Calculated properties

Formula	Case	Functional	Remark	Thermochemical threshold energy at 0 K [eV]
gas-phase dissociative ionization e⁻ + n-C4H10 → CH3CHCH2CH3 + H⁺ + 2 e⁻	parent molecule: butane	r2SCAN-D4//ωB97X-D3(BJ)	-	17.50
the gas-phase dissociative ionization e⁻ + BrF5 → BrF4 + F⁺ + 2 e⁻	-	CCSD(T)//ωB97X-D3(BJ)	not checked against measurements	19.84
gas-phase negative ion formation via e⁻ + RuI(CO)3 → Ru(CO)3 + I⁻	-	PBE0-D3(BJ)//ωB97X-D3(BJ)	not checked against measurements	-0.40
gas-phase dissociative ionization e⁻ + MoMeCl → MoCl + CH3⁺ + 2 e⁻	-	PBE0-D3(BJ)//ωB97X-D3(BJ)	not checked against measurements	12.29
gas-phase dissociative electron attachment e⁻ + ZnMe(OSiH3) → Zn(OSiH3)⁻ + CH3	-	CCSD(T)//ωB97X-D3(BJ)	not checked against measurements	1.25
gas-phase dissociative electron attachment e⁻ + SnMe2(OMe)2 → SnMe2(OMe) + OCH3⁻	-	PBE0-D3(BJ)//ωB97X-D3(BJ)	not checked against measurements	1.86
gas-phase ion-pair formation e⁻ + Hf(vinyl)Cl3 → HfCl3⁺ + C2H3⁻ + e⁻	-	r2SCAN-D4//ωB97X-D3(BJ)	not checked against measurements	10.85
gas-phase electron-impact dissociative ionization FeCl2(CO)3 + e⁻ → CO⁺ + FeCl2(CO)2 + 2e⁻	-	B2GP-PLYP-D3(BJ)//ωB97X-D3(BJ)	not checked against measurements; a ground state's spin is unsure	14.21
gas-phase dissociative ionization e⁻ + WO2(NMe2) → WO(NMe2)⁺ + O + 2 e⁻	-	r2SCAN-D4//ωB97X-D3(BJ)	not checked against measurements; a ground state's spin is unsure	14.82
gas-phase dissociative electron attachment e⁻ + HfCl(NMe2)2 → Hf(NMe2)2⁻ + Cl	-	ωB97M-V//ωB97X-D3(BJ)	not checked against measurements	5.23
gas-phase negative ion formation via e⁻ + TaO(NH2) → Ta(NH2) + O⁻	-	CCSD(T)//ωB97X-D3(BJ)	not checked against measurements	6.74
the gas-phase dissociative ionization e⁻ + WCp → W⁺ + Cp + 2 e⁻	-	PBE0-D3(BJ)//ωB97X-D3(BJ)	not checked against measurements; a ground state's spin is unsure; a structure keeps a stray imaginary mode	11.13
the gas-phase dissociative electron attachment e⁻ + MoH2Cl → MoH2 + Cl⁻	-	ωB97M-V//ωB97X-D3(BJ)	not checked against measurements	0.39
gas-phase negative ion formation via e⁻ + CrOCl → CrO + Cl⁻	-	r2SCAN-D4//ωB97X-D3(BJ)	not checked against measurements	0.83
the gas-phase ion-pair formation e⁻ + Nb(NtBu)(OH)3 → Nb(NtBu)(OH)2⁺ + OH⁻ + e⁻	-	r2SCAN-D4//ωB97X-D3(BJ)	not checked against measurements	10.05
dissociative electron ionisation of an isolated NbF2Cl2 molecule giving neutral NbF2Cl, Cl⁺ and 2 outgoing electrons	-	r2SCAN-D4//ωB97X-D3(BJ)	not checked against measurements	17.26
the gas-phase ion-pair formation e⁻ + WCpH → WH⁺ + Cp⁻ + e⁻	-	CCSD(T)//ωB97X-D3(BJ)	not checked against measurements	10.32
gas-phase electron-impact dissociative ionization SiH3(CF3) + e⁻ → CF3⁺ + SiH3 + 2e⁻	-	PBE0-D3(BJ)//ωB97X-D3(BJ)	not checked against measurements	12.49
WClBr2⁺ + Cl + 2e⁻ channel in electron ionization of gaseous WCl2Br2	-	PBE0-D3(BJ)//ωB97X-D3(BJ)	not checked against measurements; a ground state's spin is unsure	11.92
gas-phase electron-impact dissociative ionization Zr(NH2)2 + e⁻ → NH2⁺ + Zr(NH2) + 2e⁻	-	r2SCAN-D4//ωB97X-D3(BJ)	not checked against measurements; a ground state's spin is unsure	15.36
formation of SiH3⁻ and neutral SiH3 by electron attachment to gas-phase Si2H6	-	CCSD(T)//ωB97X-D3(BJ)	not checked against measurements	1.85
gas-phase electron-impact dissociative ionization WCl5(SH) + e⁻ → WCl4(SH)⁺ (rearranged) + Cl + 2e⁻	-	r2SCAN-D4//ωB97X-D3(BJ)	not checked against measurements	10.10
ion-pair production in the gas phase (e + CFBr → CBr⁺ + F⁻ + e)	-	B2GP-PLYP-D3(BJ)//ωB97X-D3(BJ)	not checked against measurements	10.25
the gas-phase dissociative electron attachment e⁻ + MgCl → Mg + Cl⁻	-	CCSD(T)//ωB97X-D3(BJ)	not checked against measurements	-0.33
the gas-phase dissociative ionization e⁻ + BMeF → BF⁺ + CH3 + 2 e⁻	-	r2SCAN-D4//ωB97X-D3(BJ)	not checked against measurements	13.05
gas-phase dissociative electron attachment e⁻ + IrCp(NCMe) → Ir(NCMe) + Cp⁻	NCMe: acetonitrile	ωB97M-V//ωB97X-D3(BJ)	not checked against measurements	1.66
the gas-phase dissociative electron attachment e⁻ + SiH2(OH2) → SiH(OH2) + H⁻	-	CCSD(T)//ωB97X-D3(BJ)	not checked against measurements	2.56
GeS⁻ + S dissociation channel of electron attachment to an isolated GeS2 molecule	-	r2SCAN-D4//ωB97X-D3(BJ)	not checked against measurements	2.14
formation of the SnF(OH)2⁺/OH⁻ ion pair in electron collisions with free SnF(OH)3 molecules	-	PBE0-D3(BJ)//ωB97X-D3(BJ)	not checked against measurements	10.66
gas-phase dissociative electron attachment e⁻ + CuCp(PF3) → Cu(PF3) + Cp⁻	-	PBE0-D3(BJ)//ωB97X-D3(BJ)	not checked against measurements	2.02
gas-phase electron-impact dissociative ionization FeBr(CO)4 + e⁻ → CO⁺ + FeBr(CO)3 + 2e⁻	-	PBE0-D3(BJ)//ωB97X-D3(BJ)	not checked against measurements; a ground state's spin is unsure	15.07
gas-phase fragmentation of SiH2(NSi2H6) into separated NSi2H6⁺ (isomerized) and SiH2⁻ ions by inelastic electron scattering	-	CCSD(T)//ωB97X-D3(BJ)	not checked against measurements	8.43